Simulation summary

Compound & Space group & Method & DOS within ~0.2 eV of EF [states/eV per atom] \\
\hline
GeV₃C₃Sn & Amm2, no. 38 & HISS & 0.271 \\